DFT results

Crystal; Case; Theory; Kinetic energy of the departing fragment along the normal (at 275.31 fs) [eV]
HfO2(-111) (monoclinic), bare then modified, O ⟶ 2 Br at 3.1 nm⁻²; recoil ejection of HfBr from the surface, kick along the outward normal to the group HfBr as a whole with ligands that it shared with its neighbours, which has 4 Hf-O, 1 Hf-Br and 1 Br-Hf bonds to the surface and whose Hf lies 2.50 Å below the highest atom, 1.31 nm² cell at 0 K, one trajectory after a recoil of 27.44 eV, the departing fragment being the kicked atoms with any ligands that hung on them, less any that have broken away; r²SCAN molecular dynamics; 2.49